When the reaction Rh(MeCp)(chd)* → Rh(cyclo[C(CH2)CHCHCHCH])(chd)* + H* on Rh(111) precovered with 7.6 CO per nm² (1.57 nm² cell, chd: 1,3-cyclohexadiene) is calculated with RPBE//rev-vdW-DF2 (remark: the reactant is unbound in this method, so this means little), the energy barrier for the surface reaction from the adsorbed initial state is 0.49 eV. When S on C's site next to vanadium (V, which isn't a vacancy) on Si's site in 4H-SiC (space group P63mc) (4H polytype, charge +1, spin 1, on the quasi-cubic site of C and the quasi-cubic site of Si, about C3v symmetry, nucleus: V with 4 C at 1.98 to 2.48 Å and 1 S at 2.31 Å, part of the defect and with the most spin) is calculated with DD-PBE0 on HSE06 geometries (remark: transition-metal guests' couplings missed their lab check; the orbital term is left out, and may be large), the isotropic part of the ⁵¹V A tensor is -89.6 MHz and the vanadium-51 axial hyperfine parameter b (with A∥ = a + 2b) is 39.2 MHz. When an O atom (neighbours Ga at 1.90 Å (which has 4 O), Ga at 1.91 Å (4 O), Ga at 1.93 Å (4 O); 2.78 Å from the defect) at an O vacancy (charge 0; the missing O was bonded to 2 Ga and 1 Zn; nearest metals Ga at 1.7 Å, Zn at 1.7 Å, Ga at 2.4 Å, Ga at 3.2 Å and Ga at 3.5 Å) in Ga-Zn-O in the amorphous phase (Ga:Zn at. ratio 2:1) (1 eV broadening, energy scale calibrated to ZnO's measured peak) is calculated with r2SCAN with half a core hole (remark: not checked against measurements; a learned potential made the glass), the O K-edge σ_abs at peak 1 of 2 is 1.28 Mb and the O K-edge absorption cross section at the 2nd of 2 peaks is 1.10 Mb. When Al(CH3)2Cl on Al/Sc-terminated Al3Sc(111) with 8.6 preadsorbed CH3 per nm² (1.16 nm² cell) is calculated with r2SCAN+rVV10//rev-vdW-DF2 (remark: the same calculation in rev-vdW-DF2 missed its lab check on clean surfaces; an adsorbed state may be short-lived; it binds differently on the clean surface), the shift in adsorption energy vs. the clean surface (positive if weaker) is 0.81 eV.